| formula | symmetry | case | functional | remark | result |
|---|---|---|---|---|---|
| a-In–Ga–Zn–O with cation ratio In:Ga:Zn = 3:2:1 | - | Ga atom (bonded to 4 O at 1.87 to 1.93 Å), quenched, defect-free, sample ID 4 | r2SCAN with semicore states | such values missed their lab check; a learned potential made the glass | quadrupole interaction constant C_Q of the ⁷¹Ga nucleus 12.9 MHz |
| NiSi₂ | No. 225 | Pd atom occupying a Si lattice site, chemical-potential range limited by precipitation of the pure elements or by vacancies forming spontaneously, without other compounds as competing phases | PBEsol on r2SCAN geometries | not checked against measurements; may not be converged with the cell's size | solution energy of Pd under Ni-rich conditions, relative to bulk Pd -1.59 eV; solution energy of Pd under Si-rich conditions, relative to bulk Pd -0.91 eV |
| alpha-quartz SiO2 | P3221 | Mg on Si's site next to interstitial Li, charge -1, atom: O with 1 Si at 1.57 Å, 1 Li at 1.86 Å and 1 Mg at 1.95 Å, 1.9 Å from the defect | PBEsol ΔSCF on r2SCAN geometries | such values missed their lab check | O 1s core-level shift relative to the perfect crystal -2.61 eV |
| BN | F-43m | recoiling B atom, bonded to 4 N, 184-atom cell at 0 K, kicked about 3° off [100], 53° from pointing at a bonded neighbour, on a line that passes 0.2 Å from the B atom 3.6 Å ahead, one trajectory after a recoil of 35.7 eV | r2SCAN molecular dynamics | - | potential energy relative to the perfect crystal at 22.55 fs 22.67 eV; potential energy relative to the perfect crystal at 34.87 fs 26.52 eV; potential energy relative to the perfect crystal at 51.11 fs 24.60 eV; potential energy relative to the perfect crystal at 77.44 fs 23.86 eV; potential energy relative to the perfect crystal at 115.86 fs 23.62 eV; potential energy relative to the perfect crystal at 172.32 fs 21.52 eV |
| β-Ga₂O₃ | No. 12 | Ag atom occupying a Ga lattice site, charge +1, spin 1/2, on the Ga site with 6 O at a mean 2.00 Å, about C1 symmetry, nucleus: O with 2 Ga at 1.85 to 1.95 Å and 1 Ag at 2.15 Å, with the most spin | DD-PBE0 on HSE06 geometries | - | ¹⁷O A_iso -67.2 MHz; ¹⁷O anisotropic HFCC A_aniso (A∥ = A_iso + 2A_aniso) -58.0 MHz; C_Q(¹⁷O) 7.05 MHz; Voronoi atomic spin population ρ 0.353 electrons |
| tetragonal (P42/nmc) ZrO2 with Ge on 3.12% of the cation sites and Ce on 3.12% of the cation sites | - | stress-free, one quasi-random Zr30GeCeO64 cell | r2SCAN+rVV10 | this method missed its lab check | mean strain-clamped static permittivity, electronic plus ionic 41.4; lowest eigenvalue of the clamped static dielectric tensor 19.9; ε_2^S (static, ε_1^S ≤ ε_2^S ≤ ε_3^S, principal values) 51.6; maximum principal static dielectric constant, strain-clamped 52.6 |
| fluorinated monoclinic ZrO2(-111), with 18.0 F per nm² | - | recoil ejection of F from the surface, kick along the outward normal to the F atom, which has 2 F-Zr bonds to the surface and lies 0.86 Å below the highest atom, 1.33 nm² cell at 0 K, one trajectory after a recoil of 8.146 eV | r2SCAN molecular dynamics | - | atomic-sphere-projected spin magnetic moment of the fluorine at 6.07 fs into the trajectory 0.00 μ_B; atomic-sphere-projected spin magnetic moment of the fluorine at 12.95 fs into the trajectory 0.00 μ_B; atomic-sphere-projected spin magnetic moment of the fluorine at 19.68 fs into the trajectory 0.00 μ_B; atomic-sphere-projected spin magnetic moment of the fluorine at 29.31 fs into the trajectory 0.00 μ_B; atomic-sphere-projected spin magnetic moment of the fluorine at 40.81 fs into the trajectory 0.38 μ_B; atomic-sphere-projected spin magnetic moment of the fluorine at 53.88 fs into the trajectory 0.46 μ_B |
| GaN | - | Cr atom occupying a Ga lattice site, charge -1, spin 2, about C3v symmetry, nucleus: N with 3 Ga at 1.89 to 1.91 Å and 1 Cr at 2.10 Å, 2.1 Å from the atom with the most spin, mean of 3 alike | DD-PBE0 on HSE06 geometries | - | a_iso(¹⁴N) -0.11 MHz; ¹⁴N anisotropic hyperfine constant b (A∥ = a + 2b) -0.34 MHz; ¹⁴N nuclear quadrupole coupling constant -1.64 MHz; Voronoi atomic spin population ρ 0.050 electrons |
| S_O near the amorphous HfO₂/MoS₂ monolayer heterointerface | - | a-HfO₂ side, 1.4 Å from interface 2, site with 4 Hf nearest neighbors | HSE06+D3(BJ) | one site in one model | net spin polarization N↑ − N↓ in charge state +1 1 μ_B; distance from the S atom to its nearest bonded neighbor, Hf, in the +1 charge state 2.538 Å; intrinsic atomic orbital (IAO) partial charge of S in charge state +1 -0.24 e; max. Hirshfeld spin per atom (S, q = +1) 0.65 μ_B |
| CH₃NC(CH₃)NCH₂* on Al-terminated NiAl(100) | - | - | detailed balance with unit sticking on rev-vdW-DF2 | this method missed its lab check on binding energies | log10 of the desorption rate constant in s⁻¹ at 200 °C -24.7; log10 of the desorption rate constant in s⁻¹ at 300 °C -17.0; log10 of the desorption rate constant in s⁻¹ at 400 °C -11.6 |
| MnCl₂(101̄4) | - | reaction Mn* + 2 Cl* + 2 NMe3(g) → Mn vacancy + MnCl2(NMe3)2(g) at a top Mn atom (originally bonded to 5 Cl), 1.58 nm² supercell | r2SCAN+rVV10 | not checked against measurements | overall reaction energy per removed atom 0.48 eV |
| gallium at the coincidence-lattice interface between Mo(110) and bcc Ta(110) | - | area per solute 0.63 nm², surface cell ratio 9:8, relative rotation 19.5°, residual Ta strain 1.1% / 1.1% | GGA-PBEsol | not checked against measurements; an idealized interface, with no sites tried inside the Ta; an atom of the conductor has entered the other material | impurity segregation energy from substitutional solution in bulk molybdenum, energetically most favourable site (negative if bound) -0.34 eV |